- mercury zirconium fluoride HgZrF$_{6}$ [R$\bar{3}$, #148]: PET-MAD-S 1.6 (machine-learned potential) (remark: doubtful: it relaxed to a cell whose proportions differ from the given one's by over 8%) formation energy -3.11 eV per atom
- Zr$_{3}$Pt$_{3}$Ge$_{2}$C [I$\bar{4}$m2, #119]: DFT (PBEsol) formation energy -0.49 eV per atom